Simulation summary

With optB86b-vdW, we obtain for a 5-layer stack of WSe2 in AbA CaC AbA BcB CbC stacking (anion positions in capital letters, lowest atomic plane first) (remark: not checked against measurements) a vdW gap d_vdW between layers 1 and 2 from the bottom (atomic plane to atomic plane) of 3.199 angstrom, a vdW gap d_vdW between layers 2 and 3 from the bottom (atomic plane to atomic plane) of 3.199 angstrom, a vdW gap d_vdW between layers 3 and 4 from the bottom (atomic plane to atomic plane) of 3.198 angstrom and a vdW gap d_vdW between layers 4 and 5 from the bottom (atomic plane to atomic plane) of 3.187 angstrom.
Calculations on a 4-layer stack of BN in Ab Bc Ab Bc stacking (anion positions in capital letters, lowest atomic plane first) with r2SCAN+rVV10 yield a vdW gap d_vdW between layers 1 and 2 from the bottom (atomic plane to atomic plane) of 3.277 angstrom, a vdW gap d_vdW between layers 2 and 3 from the bottom (atomic plane to atomic plane) of 3.264 angstrom and a vdW gap d_vdW between layers 3 and 4 from the bottom (atomic plane to atomic plane) of 3.276 angstrom.
With optB86b-vdW, we obtain for a 5-layer stack of MoS2 in AbA BcB CbC BcB CaC stacking (anion positions in capital letters, lowest atomic plane first) (remark: not checked against measurements) a vdW gap d_vdW between layers 1 and 2 from the bottom (atomic plane to atomic plane) of 3.038 angstrom, a vdW gap d_vdW between layers 2 and 3 from the bottom (atomic plane to atomic plane) of 3.058 angstrom, a vdW gap d_vdW between layers 3 and 4 from the bottom (atomic plane to atomic plane) of 3.059 angstrom and a vdW gap d_vdW between layers 4 and 5 from the bottom (atomic plane to atomic plane) of 3.039 angstrom.
With DFT-LDA, we obtain for a van der Waals stack of 5 WS2 sheets in the order AbA, BcB, AbA, BaB, AbA (anion positions in capital letters, lowest atomic plane first) (remark: not checked against measurements) a vdW gap d_vdW between layers 1 and 2 from the bottom (atomic plane to atomic plane) of 2.936 angstrom, a vdW gap d_vdW between layers 2 and 3 from the bottom (atomic plane to atomic plane) of 2.941 angstrom, a vdW gap d_vdW between layers 3 and 4 from the bottom (atomic plane to atomic plane) of 2.953 angstrom and a vdW gap d_vdW between layers 4 and 5 from the bottom (atomic plane to atomic plane) of 2.949 angstrom.
With DFT-LDA, we obtain for a WS2/MoS2/WS2 trilayer with AbA BcB CaC stacking (bottom to top) (registry given bottom first, anions in caps, strained to a shared lattice constant a) (remark: not checked against measurements) a vdW gap d_vdW between layers 1 and 2 from the bottom (atomic plane to atomic plane) of 2.910 angstrom and a vdW gap d_vdW between layers 2 and 3 from the bottom (atomic plane to atomic plane) of 2.919 angstrom.
Calculations on a stack of α-In2Se3 (fourfold side up), α-In2Se3 (fourfold side down) and α-In2Se3 (fourfold side down) (bottom to top) in AcBbA CbBaC AbBcA stacking (anion positions in capital letters, lowest atomic plane first) with DFT-LDA (remark: not checked against measurements; rough, as the gap is nearly or fully closed) yield a vdW gap d_vdW between layers 1 and 2 from the bottom (atomic plane to atomic plane) of 2.810 angstrom and a vdW gap d_vdW between layers 2 and 3 from the bottom (atomic plane to atomic plane) of 2.835 angstrom.
With optB86b-vdW, we obtain for 7-layer MoSe2 with AbA BcB CaC AbA BcB CaC AbA stacking (anion positions in capital letters, lowest atomic plane first) (remark: not checked against measurements) a vdW gap d_vdW between layers 1 and 2 from the bottom (atomic plane to atomic plane) of 3.164 angstrom, a vdW gap d_vdW between layers 2 and 3 from the bottom (atomic plane to atomic plane) of 3.166 angstrom, a vdW gap d_vdW between layers 3 and 4 from the bottom (atomic plane to atomic plane) of 3.166 angstrom, a vdW gap d_vdW between layers 4 and 5 from the bottom (atomic plane to atomic plane) of 3.166 angstrom, a vdW gap d_vdW between layers 5 and 6 from the bottom (atomic plane to atomic plane) of 3.166 angstrom and a vdW gap d_vdW between layers 6 and 7 from the bottom (atomic plane to atomic plane) of 3.165 angstrom.
With rev-vdW-DF2, we obtain for a stack of WSe2, MoSe2 and WSe2 (bottom to top) in AbA CaC AbA stacking (sites lettered from the bottom, anions in capitals, strained to a common lattice) (remark: not checked against measurements) a vdW gap d_vdW between layers 1 and 2 from the bottom (atomic plane to atomic plane) of 3.173 angstrom and a vdW gap d_vdW between layers 2 and 3 from the bottom (atomic plane to atomic plane) of 3.173 angstrom.
Calculations on a 5-layer stack of H-MoTe2 in AbA BcB CaC AbA BcB stacking (anion positions in capital letters, lowest atomic plane first) with optB86b-vdW (remark: not checked against measurements) yield a vdW gap d_vdW between layers 1 and 2 from the bottom (atomic plane to atomic plane) of 3.445 angstrom, a vdW gap d_vdW between layers 2 and 3 from the bottom (atomic plane to atomic plane) of 3.445 angstrom, a vdW gap d_vdW between layers 3 and 4 from the bottom (atomic plane to atomic plane) of 3.446 angstrom and a vdW gap d_vdW between layers 4 and 5 from the bottom (atomic plane to atomic plane) of 3.445 angstrom.
Calculations on a 3-layer stack of InSe in AbbA CaaC AbbA stacking (sites lettered from the bottom, anions in capitals) with r2SCAN+rVV10 yield a vdW gap d_vdW between layers 1 and 2 from the bottom (atomic plane to atomic plane) of 3.122 angstrom and a vdW gap d_vdW between layers 2 and 3 from the bottom (atomic plane to atomic plane) of 3.122 angstrom.